First-principles data

A neutral Ti-on-In antisite defect (Ti_In) in In1 N4 Ti3 [No. 221] (32 atoms per supercell, pure elements as reference) was studied in PET-MAD-S 1.6 (machine-learned potential), where its formation enthalpy equals -6.1 eV.
Within GGA-PBEsol, bcc cobalt is found to have a lattice constant a of 2.762 Å, a ρ of 9.290 g/cm³, an average nearest-neighbor distance of 2.392 Å and a mean bond length at the Co site for 8-fold coordination of 2.392 Å. Experiment gives it a = 2.827 Å (bcc). Experiment gives Co (hexagonal, P63/mmc) a density of 8.9 g/cm³ (298 K).
Within GGA-PBE, CaF2-type cobalt disilicide (1 1 1) (film 9.2 angstroms in thickness) is found to have a workfunction of 5.2 eV. Experimentally, CoSi2 (Fm-3m) has a work function of 4.4 eV.
α-zirconium monosilicide (0 0 1) [No. 62] (film 10.6 angstroms in thickness) was studied in GGA-PBEsol, where its surface energy per unit area equals 2.5 J/m^2.
Sb incorporated on the Si sublattice (Sb_Si) (site 8 of 9) in Ge1 Si3 [No. 156] (substitution level 1/27) was studied in SevenNet-l3i5 (machine-learned potential), where its substitution energy E_sub equals 0.7 eV.
A neutral vacancy on the S sublattice (V_S) in magnesium scandium sulfide [No. 227] (28 atoms per supercell, pure elements as reference) was studied in LDA (remark: doubtful: the cell isn't fully relaxed), where its formation enthalpy equals 4.3 eV.
Al1 As1 In1 P1 (0 1 0) [No. 6] (film 10.2 angstroms in thickness) was studied in GGA-PBE, where its electron affinity χ equals 4.3 eV.
BaSrCd4P4 [C2/m] was studied in GGA-PBEsol (remark: doubtful), where its average high-frequency dielectric constant equals 12.12 and its n∞ (orientational average) equals 3.481.
calcium sulfate [No. 216] was studied in PBE0@PBE, where its calculated band gap equals 7.4 eV.
A two-dimensional structure of Sb4 Se3 Te3 [No. 6] (N = 2 layers) was studied in PBE+D3(BJ), where its electron effective mass m* equals 0.11 m_e.
Substitutional Al (Al_Si) (site 2 of 2) in R8 silicon [No. 148] (substitution level 1/32) was studied in LDA, where its calculated highest occupied to lowest unoccupied eigenvalue gap equals 0.000 eV.
Within r²SCAN, Li2BaSrB6S12 [P1] (remark: doubtful) is found to have a harmonic mean of the directional hole effective masses of 1.797 m_e.
Within rev-vdW-DF2, a two-dimensional structure of Ge1 S2 Se2 Sn1 [No. 12] (1 monolayer) is found to have an electron affinity χ of 5.8 eV.
Within PBE+D3(BJ), Mo4 Nb1 S12 Zr1 [No. 8] is found to have a ρ of 4.939 g/cm³, an average nearest-neighbor distance of 2.411 Å, a lattice constant a of 11.82 Å, a unit cell dimension b of 9.768 Å, a lattice parameter c of 5.622 Å and a β angle of the conventional unit cell of 99.31 degrees.
Within GGA-PBEsol, Ge2 Si2 Ta1 Ti1 (1 0 0) [No. 5] (film 4.3 angstroms in thickness) is found to have a N(E) within ~0.2 eV of EF of 0.442 states/eV per atom.
A neutral interstitial Li atom (Li_i) in Ge1 Hf1 O8 Zr2 [No. 6] (24 atoms per supercell, pure elements as reference) was studied in GGA-PBEsol, where its formation enthalpy equals -0.5 eV.
Within GGA-PBE, B2 LuAu (1 1 0) [No. 221] (film 5.0 angstroms in thickness) is found to have a N(E) within ~0.2 eV of EF of 0.629 states/eV per atom.
Co2 Cu1 Ni3 [No. 8] was studied in rSCAN, where its total magnetic moment per atom equals 1.0 μB per atom.
Within GGA-PBEsol, Ga3 Ir1 (1 0 0) [No. 136] (film 6.5 angstroms in thickness) is found to have a surface energy per unit area of 1.6 J/m^2.
Within rev-vdW-DF2, WMoSe2Te2 [P3m1] is found to have a calculated largest spacing between adjacent energy levels near the Fermi level of 0.529 eV and a calculated highest occupied to lowest unoccupied eigenvalue gap of 0.529 eV.
The (001) surface of rutile CrO2 [P42/mnm] (5.8 Å film) was studied in PET-OMat-S (machine-learned potential), where its surface energy per unit area equals 1.1 J/m^2.
C2 Ge1 Si3 (0 1 0) [No. 9] (film 15.1 angstroms in thickness) was studied in GGA-PBE, where its calculated band gap equals 0.0 eV.
Within HSE, Cd1 Hg1 S1 Te1 (11-20) [No. 156] (film 6.6 angstroms in thickness) is found to have an ionization potential (IP) of 6.1 eV.
Within GGA-PBE, Al1 In1 Ni2 Zr1 [No. 65] is found to have a calculated band gap of 0.0 eV.